According to DFT (r2SCAN), tetragonal VNi$_{9}$Sn$_{2}$ (space group P4/mmm, tetragonal) has a bulk modulus of 201 GPa.